DFT results

formula & method & remark & result \\
\hline
amorphous Sb49Te29Se22 & r²SCAN+rVV10 & a learned potential made the glass; this method failed its lab check; its conductivities tend to be low & AF thermal conductivity at 100 K 0.157 W/m-K; AF thermal conductivity at 150 K 0.165 W/m-K; AF thermal conductivity at 200 K 0.167 W/m-K; AF thermal conductivity at 250 K 0.169 W/m-K; AF thermal conductivity at 400 K 0.170 W/m-K; AF thermal conductivity at 500 K 0.171 W/m-K \\
amorphous Si56N44 at 2.637 g/cm³ & r²SCAN+rVV10 & a learned potential made the glass; this method failed its lab check; its conductivities tend to be low & AF thermal conductivity at 600 K 1.24 W/m-K \\
Si-Al-O-N glass (cation ratio Si:Al = 84:16, N/(N+O) = 0.59) & r²SCAN+rVV10 & a learned potential made the glass; this method failed its lab check; its conductivities tend to be low & AF thermal conductivity at 600 K 1.61 W/m-K \\
Ge–Si–Sb–Se glass (12 at.% Ge, 28 at.% Si, 14 at.% Sb and 46 at.% Se) & r²SCAN+rVV10 & a learned potential made the glass; this method failed its lab check; its conductivities tend to be low & AF thermal conductivity at 100 K 0.137 W/m-K; AF thermal conductivity at 150 K 0.148 W/m-K; AF thermal conductivity at 200 K 0.154 W/m-K; AF thermal conductivity at 250 K 0.157 W/m-K; AF thermal conductivity at 400 K 0.161 W/m-K; AF thermal conductivity at 500 K 0.162 W/m-K \\